{"compound": "clean rutile TiO2(110)", "system": "Zn atom (in C2H5Zn; bonded to C, and to 2 O of the surface) of the adsorbed product of the step ZnEt2 → ZnEt* + Et*, at a coverage of 0.87/nm²", "method": "HSE06 ΔSCF on r²SCAN+rVV10 geometries", "remark": "its lab check passed, but had no case like this; its calibration, in a metal, may not carry over; the product may have lower forms", "Zn 2p3/2 BE (vs. E_vac of the adsorbate-free surface, one-point calibration to experiment) [eV]": 1027.78}
{"compound": "hydroxylated wz-ZnO(0001) (5.6 μ-OH nm⁻²)", "system": "surface Zn atom (bonded to 4 O; 1.3 Å below the adsorbate-free surface's top heavy atom) beside adsorbed atomic O, at a coverage of 0.92/nm²", "method": "HSE06 ΔSCF on r²SCAN+rVV10 geometries", "remark": "the slab has an unscreened polarization field; the slab's own field lowers the top's lines by roughly 0.2 eV against the substrate's; its calibration, in a metal, may not carry over; a bond of the surface opens", "Zn 2p3/2 BE (vs. E_vac of the adsorbate-free surface, one-point calibration to experiment) [eV]": 1024.88}